Calculated properties

Task: estimate the HSE06-D3(BJ)//r2SCAN+rVV10 result for the reaction SnH3* + H* → SnH2* + H2(g) (elimination from an adsorbed fragment; the group's H leaves with the other site's H) at the two atoms of one dimer (Si-SnH3 and Si-H) on otherwise H-passivated Si(001)-(2 × 1) surface (2.36 nm² cell) (remark: not checked against measurements; a state may be no true minimum; the path's product lies well above the lowest).
Answer: E_adsorbed products − E_reactants, before desorption 2.01 eV and desorption energy E_des of the gaseous product 0.05 eV

Q: What does r2SCAN give for In-site-doped InGaZnO4 (R3m, Ta/(Ta + In) = 4 at.%, N_Ta = 4.9×10²⁰ cm⁻³) (crystal with Ga and Zn in separate layers, periodic array of neutral dopants, at the undoped r2SCAN lattice, no spin-orbit coupling) (remark: the same calculation in HSE06 missed its lab check; the Fermi level is uncertain)?
A: The Fermi level with the valence band maximum set to zero is 2.787 eV and the blue shift of the absorption edge is 1.044 eV.

Task: estimate the r2SCAN result for Ru(In) in indium(III) phosphide (in its lowest form at each charge).
Answer: relaxation volume in charge state +1 with the Fermi level at the valence band maximum -15.9 Å^3, defect relaxation volume in charge state +1 at EF = E_CBM -2.2 Å^3, strain derivative of the defect formation energy, dE_f/dε, for biaxial tension in the (001) plane, q = +1, EF at the VBM 61 meV/% and strain derivative of the defect formation energy under uniaxial tension along [110], charge state +1, Fermi level at the VBM 30 meV/%

Q: What does G0W0 from r2SCAN + r2SCAN relaxation energies give for Rh(Li) in ferroelectric LN in R3c (remark: less sure for a partly filled d or f shell; the host's gap is unsure; not converged with the cell's size; not checked against measurements)?
A: The (3+/2+) thermodynamic transition level above the valence band edge is 1.78 eV.